Relaxed structures from a DFT study of NH2NH adsorbed on Ru(0001) precovered with 1.3 chd per nm²

They can include metastable forms and reference structures, such as a clean host or a free molecule. Learned potentials proposed many of the starting structures, and made any amorphous part.

A slab (C12H19N2Ru100), relaxed in rev-vdW-DF2 with the first 50 atoms held:
133
Lattice="13.5531 0 0 -6.7765 11.7373 0 0 0 22.5" pbc="T T F"
Ru 0 1.565 6
Ru 2.711 1.565 6
Ru 5.421 1.565 6
Ru 8.132 1.565 6
Ru 10.842 1.565 6
Ru -1.355 3.912 6
Ru 1.355 3.912 6
Ru 4.066 3.912 6
Ru 6.777 3.912 6
Ru 9.487 3.912 6
Ru -2.711 6.26 6
Ru 0 6.26 6
Ru 2.711 6.26 6
Ru 5.421 6.26 6
Ru 8.132 6.26 6
Ru -4.066 8.607 6
Ru -1.355 8.607 6
Ru 1.355 8.607 6
Ru 4.066 8.607 6
Ru 6.776 8.607 6
Ru -5.421 10.955 6
Ru -2.711 10.955 6
Ru 0 10.955 6
Ru 2.711 10.955 6
Ru 5.421 10.955 6
Ru 1.355 0.782 8.138
Ru 4.066 0.782 8.138
Ru 6.777 0.782 8.138
Ru 9.487 0.782 8.138
Ru 12.198 0.782 8.138
Ru 0 3.13 8.138
Ru 2.711 3.13 8.138
Ru 5.421 3.13 8.138
Ru 8.132 3.13 8.138
Ru 10.843 3.13 8.138
Ru -1.355 5.477 8.138
Ru 1.355 5.477 8.138
Ru 4.066 5.477 8.138
Ru 6.777 5.477 8.138
Ru 9.487 5.477 8.138
Ru -2.711 7.825 8.138
Ru 0 7.825 8.138
Ru 2.711 7.825 8.138
Ru 5.421 7.825 8.138
Ru 8.132 7.825 8.138
Ru -4.066 10.172 8.138
Ru -1.355 10.172 8.138
Ru 1.355 10.172 8.138
Ru 4.066 10.172 8.138
Ru 6.777 10.172 8.138
Ru 0 1.572 10.266
Ru 2.711 1.561 10.273
Ru 5.414 1.558 10.255
Ru 8.131 1.554 10.295
Ru 10.838 1.554 10.274
Ru -1.357 3.915 10.281
Ru 1.35 3.917 10.278
Ru 4.055 3.924 10.269
Ru 6.77 3.924 10.278
Ru 9.486 3.921 10.272
Ru -2.702 6.262 10.256
Ru 0.001 6.256 10.28
Ru 2.709 6.264 10.281
Ru 5.418 6.259 10.26
Ru 8.128 6.263 10.262
Ru -4.06 8.605 10.267
Ru -1.353 8.6 10.282
Ru 1.355 8.602 10.28
Ru 4.064 8.608 10.285
Ru 6.781 8.606 10.277
Ru 2.708 10.946 10.252
Ru -5.42 10.956 10.257
Ru -2.721 10.957 10.273
Ru 0.005 10.957 10.271
Ru 5.412 10.96 10.271
Ru 1.393 0.788 12.328
Ru 0.016 3.14 12.338
Ru 8.118 3.128 12.306
Ru 10.867 3.128 12.339
Ru 2.669 3.152 12.325
Ru -1.333 5.474 12.338
Ru 1.362 5.474 12.349
Ru 4.052 5.484 12.335
Ru -2.678 7.844 12.336
Ru 0.006 7.821 12.344
Ru 2.695 7.813 12.341
Ru 5.415 7.816 12.335
Ru -1.353 10.118 12.319
Ru 1.335 10.143 12.334
Ru -4.06 10.206 12.328
Ru 6.8 10.182 12.309
Ru 4.073 0.752 12.396
Ru 6.716 0.774 12.372
Ru 9.458 0.797 12.408
Ru 12.237 0.763 12.362
Ru 5.392 3.155 12.351
Ru 6.795 5.439 12.377
Ru 9.477 5.476 12.357
Ru 8.134 7.86 12.393
Ru 4.065 10.202 12.384
N 5.394 1.008 14.025
H 10.8 2.945 14.344
N 5.341 2.41 14.399
C 7.501 5.167 14.436
C 8.915 5.653 14.436
H 5.739 7.661 14.392
C 12.201 0.205 14.468
C 9.054 7.095 14.469
C 4.337 10.925 14.455
C 2.994 11.46 14.507
C 9.514 1.135 14.572
C 7.925 7.971 14.576
H 7.492 4.087 14.691
H -3.501 7.51 14.681
H 6.398 11.49 14.725
H 5.36 0.393 14.849
H 2.175 10.77 14.754
H 8.497 1.391 14.892
H 4.459 2.63 14.883
H 8.166 8.998 14.874
H 6.145 2.676 14.987
H 9.674 5.085 14.993
H 4.501 9.962 14.961
C 10.591 2.085 15.064
C 6.599 7.448 15.102
C 11.912 1.39 15.389
H -0.812 2.114 15.365
H 5.579 5.559 15.408
C 6.61 5.948 15.408
H 10.218 2.636 15.948
H 6.311 8.022 16.003
H 11.845 1.005 16.429
H 7.016 5.811 16.433

A slab (C12H19N2Ru100), relaxed in rev-vdW-DF2 with the first 50 atoms held:
133
Lattice="13.5531 0 0 -6.7765 11.7373 0 0 0 22.5" pbc="T T F"
Ru 0 1.565 6
Ru 2.711 1.565 6
Ru 5.421 1.565 6
Ru 8.132 1.565 6
Ru 10.842 1.565 6
Ru -1.355 3.912 6
Ru 1.355 3.912 6
Ru 4.066 3.912 6
Ru 6.777 3.912 6
Ru 9.487 3.912 6
Ru -2.711 6.26 6
Ru 0 6.26 6
Ru 2.711 6.26 6
Ru 5.421 6.26 6
Ru 8.132 6.26 6
Ru -4.066 8.607 6
Ru -1.355 8.607 6
Ru 1.355 8.607 6
Ru 4.066 8.607 6
Ru 6.776 8.607 6
Ru -5.421 10.955 6
Ru -2.711 10.955 6
Ru 0 10.955 6
Ru 2.711 10.955 6
Ru 5.421 10.955 6
Ru 1.355 0.782 8.138
Ru 4.066 0.782 8.138
Ru 6.777 0.782 8.138
Ru 9.487 0.782 8.138
Ru 12.198 0.782 8.138
Ru 0 3.13 8.138
Ru 2.711 3.13 8.138
Ru 5.421 3.13 8.138
Ru 8.132 3.13 8.138
Ru 10.843 3.13 8.138
Ru -1.355 5.477 8.138
Ru 1.355 5.477 8.138
Ru 4.066 5.477 8.138
Ru 6.777 5.477 8.138
Ru 9.487 5.477 8.138
Ru -2.711 7.825 8.138
Ru 0 7.825 8.138
Ru 2.711 7.825 8.138
Ru 5.421 7.825 8.138
Ru 8.132 7.825 8.138
Ru -4.066 10.172 8.138
Ru -1.355 10.172 8.138
Ru 1.355 10.172 8.138
Ru 4.066 10.172 8.138
Ru 6.777 10.172 8.138
Ru 5.423 1.576 10.248
Ru 5.421 6.26 10.245
Ru 0.003 1.569 10.268
Ru 2.703 1.568 10.27
Ru 8.124 1.561 10.269
Ru 10.84 1.562 10.281
Ru -1.347 3.911 10.25
Ru 1.356 3.899 10.273
Ru 4.069 3.916 10.281
Ru 6.779 3.9 10.273
Ru 9.483 3.918 10.278
Ru -2.708 6.258 10.271
Ru -0.009 6.258 10.272
Ru 2.721 6.263 10.263
Ru 8.132 6.283 10.281
Ru -4.07 8.605 10.273
Ru -1.352 8.617 10.278
Ru 1.357 8.607 10.28
Ru 4.077 8.602 10.268
Ru 6.768 8.607 10.265
Ru -2.693 10.946 10.282
Ru -5.415 10.955 10.284
Ru 0.008 10.963 10.258
Ru 2.711 10.95 10.291
Ru 5.424 10.951 10.281
Ru 12.196 0.736 12.331
Ru 1.341 0.8 12.33
Ru 4.042 0.806 12.334
Ru 9.517 0.795 12.329
Ru 2.713 3.143 12.332
Ru 5.412 3.146 12.32
Ru 8.154 3.139 12.323
Ru 6.786 5.446 12.33
Ru 1.411 5.502 12.315
Ru 4.049 5.459 12.323
Ru 9.478 5.482 12.325
Ru -2.682 7.782 12.326
Ru 0.007 7.764 12.324
Ru 2.683 7.821 12.325
Ru -4.039 10.194 12.312
Ru 4.036 10.194 12.331
Ru 0.02 3.144 12.392
Ru 10.805 3.111 12.369
Ru -1.33 5.472 12.406
Ru 8.177 7.856 12.445
Ru -1.338 10.128 12.432
Ru 1.385 10.126 12.353
Ru 6.811 10.222 12.361
Ru 6.785 0.827 12.457
Ru 5.376 7.812 12.463
N -0.857 4.178 14.007
H 3.776 0.953 14.208
H 6.765 5.191 14.227
C 7.147 8.836 14.343
C -0.032 10.508 14.344
N 11.49 3.474 14.4
C 7.076 0.183 14.512
C 5.759 8.412 14.514
H 0.799 9.783 14.498
H 7.352 9.921 14.496
C 6.028 1.153 14.56
C 5.451 7.019 14.571
C 8.222 7.907 14.613
C -1.378 10.047 14.601
H -0.314 4.489 14.823
H 8.081 0.434 14.862
C 4.627 0.719 14.947
H 6.311 2.151 14.908
H 11.713 2.613 14.92
H 10.859 4.082 14.94
H 4.443 6.761 14.91
H -4.378 8.357 14.916
H -1.47 8.997 14.903
H 5.034 9.157 14.854
C 6.531 6.032 14.972
H -3.322 10.674 15.315
H 8.66 5.928 15.353
C 7.849 6.674 15.408
C -2.267 10.994 15.38
H 4.276 1.382 15.76
H 6.132 5.398 15.787
H 7.756 6.97 16.474
H -1.981 10.925 16.45

A slab (C12H19N2Ru100), relaxed in rev-vdW-DF2 with the first 50 atoms held:
133
Lattice="13.5531 0 0 -6.7765 11.7373 0 0 0 22.5" pbc="T T F"
Ru 0 1.565 6
Ru 2.711 1.565 6
Ru 5.421 1.565 6
Ru 8.132 1.565 6
Ru 10.842 1.565 6
Ru -1.355 3.912 6
Ru 1.355 3.912 6
Ru 4.066 3.912 6
Ru 6.777 3.912 6
Ru 9.487 3.912 6
Ru -2.711 6.26 6
Ru 0 6.26 6
Ru 2.711 6.26 6
Ru 5.421 6.26 6
Ru 8.132 6.26 6
Ru -4.066 8.607 6
Ru -1.355 8.607 6
Ru 1.355 8.607 6
Ru 4.066 8.607 6
Ru 6.776 8.607 6
Ru -5.421 10.955 6
Ru -2.711 10.955 6
Ru 0 10.955 6
Ru 2.711 10.955 6
Ru 5.421 10.955 6
Ru 1.355 0.782 8.138
Ru 4.066 0.782 8.138
Ru 6.777 0.782 8.138
Ru 9.487 0.782 8.138
Ru 12.198 0.782 8.138
Ru 0 3.13 8.138
Ru 2.711 3.13 8.138
Ru 5.421 3.13 8.138
Ru 8.132 3.13 8.138
Ru 10.843 3.13 8.138
Ru -1.355 5.477 8.138
Ru 1.355 5.477 8.138
Ru 4.066 5.477 8.138
Ru 6.777 5.477 8.138
Ru 9.487 5.477 8.138
Ru -2.711 7.825 8.138
Ru 0 7.825 8.138
Ru 2.711 7.825 8.138
Ru 5.421 7.825 8.138
Ru 8.132 7.825 8.138
Ru -4.066 10.172 8.138
Ru -1.355 10.172 8.138
Ru 1.355 10.172 8.138
Ru 4.066 10.172 8.138
Ru 6.777 10.172 8.138
Ru -0.002 1.567 10.274
Ru 2.707 1.558 10.268
Ru 5.414 1.566 10.26
Ru 8.129 1.558 10.27
Ru 10.836 1.562 10.266
Ru -1.351 3.918 10.263
Ru 1.358 3.917 10.285
Ru 4.061 3.919 10.273
Ru 6.77 3.924 10.286
Ru 9.491 3.909 10.287
Ru -2.706 6.263 10.27
Ru 0 6.264 10.267
Ru 2.711 6.261 10.279
Ru 5.42 6.264 10.267
Ru 8.124 6.264 10.264
Ru -4.068 8.601 10.264
Ru -1.354 8.604 10.267
Ru 1.355 8.603 10.283
Ru 4.061 8.608 10.286
Ru 6.777 8.602 10.273
Ru -5.421 10.954 10.26
Ru -2.712 10.964 10.262
Ru 0.013 10.954 10.286
Ru 2.706 10.954 10.259
Ru 5.415 10.965 10.286
Ru 1.407 0.79 12.324
Ru 0.043 3.137 12.336
Ru 2.676 3.143 12.329
Ru 8.11 3.157 12.318
Ru -1.325 5.468 12.323
Ru 1.355 5.476 12.342
Ru 4.063 5.495 12.34
Ru 6.763 5.498 12.339
Ru 9.475 5.474 12.335
Ru 0.041 7.818 12.336
Ru 2.7 7.818 12.343
Ru 5.4 7.819 12.336
Ru -1.316 10.134 12.311
Ru 1.347 10.163 12.341
Ru 4.065 10.154 12.342
Ru 6.754 10.161 12.313
Ru 4.084 0.784 12.393
Ru 6.738 0.773 12.38
Ru 9.432 0.817 12.383
Ru 12.222 0.771 12.392
Ru 10.829 3.117 12.367
Ru 5.408 3.176 12.364
Ru -2.683 7.796 12.397
Ru 8.087 7.859 12.376
Ru -4.092 10.156 12.364
N 5.42 1.016 14.028
N 5.399 2.419 14.408
C 10.671 2.52 14.449
H 9.492 5.781 14.374
C -4.231 9.54 14.44
H 4.143 10.502 14.397
C 9.565 1.518 14.455
C 12.003 1.953 14.476
C 8.195 8.56 14.452
C -2.911 8.942 14.474
C 12.232 0.539 14.57
C -2.707 7.527 14.576
H 8.605 2.005 14.714
H -0.706 2.628 14.689
H 7.242 9.059 14.71
H -2.05 9.597 14.686
H 13.252 0.261 14.862
H 5.424 0.406 14.856
H 4.539 2.655 14.923
H -1.696 7.224 14.867
H 6.23 2.676 14.958
H 10.536 3.465 14.994
H -4.348 10.49 14.985
C -3.819 6.633 15.09
C 4.364 11.363 15.102
C 9.832 0.352 15.413
H 7.582 6.692 15.394
C 8.439 7.384 15.402
H 2.216 11.376 15.41
H -3.463 6.087 15.984
H 4.736 10.834 16
H 9.907 0.769 16.44
H 8.521 7.792 16.432

A slab (C12H19N2Ru100), relaxed in rev-vdW-DF2 with the first 50 atoms held:
133
Lattice="13.5531 0 0 -6.7765 11.7373 0 0 0 22.5" pbc="T T F"
Ru 0 1.565 6
Ru 2.711 1.565 6
Ru 5.421 1.565 6
Ru 8.132 1.565 6
Ru 10.842 1.565 6
Ru -1.355 3.912 6
Ru 1.355 3.912 6
Ru 4.066 3.912 6
Ru 6.777 3.912 6
Ru 9.487 3.912 6
Ru -2.711 6.26 6
Ru 0 6.26 6
Ru 2.711 6.26 6
Ru 5.421 6.26 6
Ru 8.132 6.26 6
Ru -4.066 8.607 6
Ru -1.355 8.607 6
Ru 1.355 8.607 6
Ru 4.066 8.607 6
Ru 6.776 8.607 6
Ru -5.421 10.955 6
Ru -2.711 10.955 6
Ru 0 10.955 6
Ru 2.711 10.955 6
Ru 5.421 10.955 6
Ru 1.355 0.782 8.138
Ru 4.066 0.782 8.138
Ru 6.777 0.782 8.138
Ru 9.487 0.782 8.138
Ru 12.198 0.782 8.138
Ru 0 3.13 8.138
Ru 2.711 3.13 8.138
Ru 5.421 3.13 8.138
Ru 8.132 3.13 8.138
Ru 10.843 3.13 8.138
Ru -1.355 5.477 8.138
Ru 1.355 5.477 8.138
Ru 4.066 5.477 8.138
Ru 6.777 5.477 8.138
Ru 9.487 5.477 8.138
Ru -2.711 7.825 8.138
Ru 0 7.825 8.138
Ru 2.711 7.825 8.138
Ru 5.421 7.825 8.138
Ru 8.132 7.825 8.138
Ru -4.066 10.172 8.138
Ru -1.355 10.172 8.138
Ru 1.355 10.172 8.138
Ru 4.066 10.172 8.138
Ru 6.777 10.172 8.138
Ru 8.127 6.266 10.249
Ru -0.006 1.564 10.285
Ru 2.71 1.565 10.274
Ru 5.416 1.565 10.252
Ru 8.134 1.568 10.28
Ru 10.847 1.556 10.283
Ru -1.351 3.922 10.284
Ru 1.352 3.914 10.281
Ru 4.057 3.921 10.271
Ru 6.779 3.924 10.285
Ru 9.483 3.911 10.273
Ru -2.708 6.282 10.276
Ru -0.001 6.26 10.267
Ru 2.71 6.266 10.276
Ru 5.424 6.268 10.263
Ru -4.072 8.609 10.265
Ru -1.36 8.597 10.276
Ru 1.36 8.613 10.284
Ru 4.065 8.603 10.274
Ru 6.783 8.604 10.27
Ru -5.42 10.963 10.266
Ru -2.718 10.958 10.27
Ru 0.015 10.965 10.265
Ru 2.721 10.96 10.256
Ru 5.415 10.953 10.269
Ru 1.393 0.782 12.336
Ru 0.029 3.152 12.339
Ru 2.676 3.151 12.327
Ru 8.121 3.154 12.315
Ru 10.87 3.158 12.331
Ru -1.318 5.485 12.327
Ru 1.358 5.477 12.345
Ru 4.062 5.498 12.335
Ru 6.754 5.486 12.322
Ru 9.47 5.467 12.319
Ru 0.035 7.836 12.337
Ru 2.704 7.829 12.341
Ru 5.397 7.83 12.327
Ru -4.056 10.208 12.345
Ru -1.292 10.154 12.293
Ru 1.343 10.155 12.325
Ru 6.791 10.164 12.305
Ru 4.091 0.774 12.385
Ru 6.719 0.788 12.373
Ru 12.235 0.768 12.415
Ru 5.409 3.176 12.355
Ru -2.67 7.855 12.446
Ru 4.091 10.14 12.359
Ru 9.457 0.842 12.46
Ru 8.088 7.816 12.478
N 5.411 1.026 14.031
H 10.976 3.429 14.218
H 9.415 5.198 14.211
C 4.281 11.517 14.34
N 5.366 2.43 14.401
C -3.605 8.822 14.357
C 9.712 0.288 14.531
C 8.544 8.443 14.521
H -3.363 9.896 14.507
H 4.417 10.412 14.467
C 12.203 0.629 14.583
C 9.511 1.706 14.555
C 8.185 7.063 14.588
C -2.566 7.853 14.617
H 13.122 0.102 14.869
H 5.406 0.418 14.86
H 8.525 2.041 14.894
H 4.494 2.661 14.897
H 7.174 6.846 14.945
H -1.59 8.259 14.908
H 7.849 9.209 14.877
H 2.154 11.333 14.858
C 10.66 2.612 14.963
H 6.185 2.705 14.961
C 9.234 6.035 14.973
H -2.184 5.854 15.331
C 11.926 1.873 15.4
H -0.763 2.558 15.365
C -2.973 6.623 15.399
H 10.308 3.27 15.78
H 8.82 5.412 15.789
H 11.798 1.567 16.46
H -3.045 6.912 16.468

A slab (C12H16Ru100), relaxed in rev-vdW-DF2 with the first 50 atoms held:
128
Lattice="13.5531 0 0 -6.7765 11.7373 0 0 0 22.5" pbc="T T F"
Ru 0 1.565 6
Ru 2.711 1.565 6
Ru 5.421 1.565 6
Ru 8.132 1.565 6
Ru 10.842 1.565 6
Ru -1.355 3.912 6
Ru 1.355 3.912 6
Ru 4.066 3.912 6
Ru 6.777 3.912 6
Ru 9.487 3.912 6
Ru -2.711 6.26 6
Ru 0 6.26 6
Ru 2.711 6.26 6
Ru 5.421 6.26 6
Ru 8.132 6.26 6
Ru -4.066 8.607 6
Ru -1.355 8.607 6
Ru 1.355 8.607 6
Ru 4.066 8.607 6
Ru 6.776 8.607 6
Ru -5.421 10.955 6
Ru -2.711 10.955 6
Ru 0 10.955 6
Ru 2.711 10.955 6
Ru 5.421 10.955 6
Ru 1.355 0.782 8.138
Ru 4.066 0.782 8.138
Ru 6.777 0.782 8.138
Ru 9.487 0.782 8.138
Ru 12.198 0.782 8.138
Ru 0 3.13 8.138
Ru 2.711 3.13 8.138
Ru 5.421 3.13 8.138
Ru 8.132 3.13 8.138
Ru 10.843 3.13 8.138
Ru -1.355 5.477 8.138
Ru 1.355 5.477 8.138
Ru 4.066 5.477 8.138
Ru 6.777 5.477 8.138
Ru 9.487 5.477 8.138
Ru -2.711 7.825 8.138
Ru 0 7.825 8.138
Ru 2.711 7.825 8.138
Ru 5.421 7.825 8.138
Ru 8.132 7.825 8.138
Ru -4.066 10.172 8.138
Ru -1.355 10.172 8.138
Ru 1.355 10.172 8.138
Ru 4.066 10.172 8.138
Ru 6.777 10.172 8.138
Ru 5.422 1.578 10.247
Ru 5.417 6.259 10.247
Ru -0.003 1.568 10.273
Ru 2.7 1.569 10.273
Ru 8.128 1.563 10.277
Ru 10.843 1.565 10.283
Ru -1.35 3.909 10.27
Ru 1.354 3.906 10.274
Ru 4.067 3.916 10.28
Ru 6.778 3.899 10.27
Ru 9.488 3.919 10.28
Ru -2.713 6.256 10.275
Ru -0.002 6.254 10.273
Ru 2.714 6.258 10.266
Ru 8.135 6.279 10.282
Ru -4.072 8.605 10.268
Ru -1.352 8.615 10.282
Ru 1.355 8.605 10.278
Ru 4.075 8.601 10.27
Ru 6.767 8.608 10.264
Ru -2.694 10.946 10.281
Ru -5.418 10.954 10.279
Ru 0.009 10.963 10.258
Ru 2.713 10.951 10.288
Ru 5.423 10.955 10.282
Ru 1.344 0.786 12.33
Ru 4.041 0.806 12.333
Ru 9.525 0.807 12.333
Ru 12.202 0.775 12.343
Ru 0.003 3.125 12.342
Ru 2.703 3.146 12.332
Ru 5.411 3.144 12.321
Ru 8.169 3.14 12.326
Ru 10.839 3.131 12.343
Ru 6.776 5.448 12.331
Ru -1.356 5.475 12.338
Ru 1.365 5.473 12.337
Ru 4.042 5.46 12.324
Ru 9.512 5.464 12.334
Ru -2.69 7.797 12.327
Ru 0.002 7.755 12.326
Ru 2.682 7.818 12.324
Ru -4.04 10.193 12.312
Ru 4.034 10.189 12.33
Ru 8.173 7.857 12.438
Ru -1.337 10.13 12.426
Ru 1.388 10.126 12.358
Ru 6.805 10.217 12.36
Ru 6.788 0.83 12.454
Ru 5.375 7.81 12.462
H 3.774 0.937 14.208
H 6.797 5.149 14.199
C 7.149 8.809 14.348
C -0.01 10.53 14.333
C 7.083 0.207 14.51
C 5.764 8.374 14.518
H 0.831 9.812 14.48
H 7.345 9.895 14.5
C 6.024 1.165 14.56
C 5.467 6.978 14.562
C 8.23 7.887 14.609
C -1.348 10.05 14.598
H 8.083 0.47 14.866
C 4.628 0.713 14.947
H 6.297 2.165 14.91
C 6.557 5.995 14.945
H 4.463 6.709 14.904
H -4.373 8.341 14.914
H -1.422 9 14.902
H 5.036 9.108 14.873
H 8.689 5.901 15.327
H -3.297 10.654 15.317
C 7.871 6.639 15.387
C -2.247 10.986 15.379
H 4.27 1.371 15.761
H 6.163 5.349 15.752
H -1.957 10.918 16.447
H 7.775 6.924 16.454
